Calculated properties

Nb2InS4 (space group Imm2, orthorhombic), start: PBEsol by G0W0 from PBEsol => quasiparticle renormalization factor Z at E_F from G₀W₀ on top of PBEsol 0.646, band narrowing at E_F from PBEsol to G0W0 -16 %, G0W0 occupied bandwidth (PBEsol starting point) 7.13 eV
TaBa2O4 (space group I4/mmm, tetragonal), start: PBEsol by G0W0 from PBEsol => quasiparticle renormalization factor Z at E_F from G₀W₀ on top of PBEsol 0.625, band narrowing at E_F from PBEsol to G0W0 2 %, G0W0 occupied bandwidth (PBEsol starting point) 1.31 eV